When Y substituting for Pt in L12 TiPt3 in Pm-3m (1 in 24) is calculated with HSE12s, the density of states within about 0.4 eV of the Fermi energy is 0.449 states/eV per atom.

We ran MS1 on Sc2HfPd9 in P4/mmm, #123 and found that its density of states within about 0.4 eV of the Fermi energy is 0.584 states/eV per atom.

We ran DFT-PBEsol on Sn substituting for Al in Nb2AlC MAX phase in P63/mmc (5.56% Sn) and found that its density of states within about 0.4 eV of the Fermi energy is 0.360 states/eV per atom.

When Au_Ag (next to 6 Ag and 6 Co) in Co5Ag2Cu in P3m1, #156 (25% Au doping) is calculated with DFT (LDA), the density of states within about 0.4 eV of the Fermi energy is 0.992 states/eV per atom, the degree of spin polarisation around E_F is -54.19 %, the M_tot per cell is 15.49 μB and the largest atomic spin magnetic moment is 1.595 μB.

We ran OFR2 on Sc3Zr in C2/m, #12 and found that its density of states within about 0.4 eV of the Fermi energy is 1.579 states/eV per atom.

When neutral Ge_Ni (13-fold site) in Ni2Ge (dinickel germanide) in P-62m, #189 (27-atom supercell) is calculated with optB88-vdW, the density of states within about 0.4 eV of the Fermi energy is 0.321 states/eV per atom.

When Y3VPd12 in P4/mmm, #123 is calculated with r2SCAN+D3(BJ), the density of states within about 0.4 eV of the Fermi energy is 0.480 states/eV per atom.

When Ni substituting for Cu (site 2 of 3) in Cu2O3 in Cmmm (1 in 12) is calculated with DFT-PBEsol, the density of states within about 0.4 eV of the Fermi energy is 0.673 states/eV per atom, the degree of spin polarisation around E_F is -0.79 %, the M_tot per cell is 2.552 μB and the largest atomic spin magnetic moment is 0.149 μB.

When neutral V_Rh in YRh3Sn2 in P6mm, #183 (36-atom supercell) is calculated with hybrid DFT (HSE06), the density of states within about 0.4 eV of the Fermi energy is 0.252 states/eV per atom.

When SrCaNiSi3 in P-62m is calculated with DFT-PBEsol, the density of states within about 0.4 eV of the Fermi energy is 0.366 states/eV per atom and the ΔE_mix vs. P-62m Ca2NiSi3 and P-62m Sr2NiSi3 is -17.54 meV per atom.

As measured, U3Bi4 (I-43d) has an ordered moment of 2.31 μB (Th3P4 type, for U, U5-6 sites, net moment along [001]). We ran SCAN+rVV10 on U3Bi4 in I-43d and found that its density of states within about 0.4 eV of the Fermi energy is 2.997 states/eV per atom, its degree of spin polarisation around E_F is 82.65 % and its largest atomic spin magnetic moment is 2.284 μB.

We ran mBEEF on Sr2Au3Ga in Pmm2, #25 and found that its density of states within about 0.4 eV of the Fermi energy is 0.499 states/eV per atom.

When ScRh3B4 in P6_3/m, #176 is calculated with hybrid DFT (HSE06), the density of states within about 0.4 eV of the Fermi energy is 0.131 states/eV per atom.

When a neutral Ba vacancy (14-fold site) in Ba4Ni in Fdd2 (30-atom cell) is calculated with hybrid DFT (HSE06), the density of states within about 0.4 eV of the Fermi energy is 0.812 states/eV per atom.

When Cl_O (6-fold site) in Na2MgIrO4 in P2/m, #10 (1 out of 16) is calculated with optPBE-vdW, the density of states within about 0.4 eV of the Fermi energy is 0.428 states/eV per atom, the degree of spin polarisation around E_F is -20.84 %, the M_tot per cell is 2.022 μB and the largest atomic spin magnetic moment is 0.430 μB.

When a neutral Ca-on-Mg antisite in BaCaMgZn in F-43m (32-atom cell) is calculated with HISS, the density of states within about 0.4 eV of the Fermi energy is 0.742 states/eV per atom.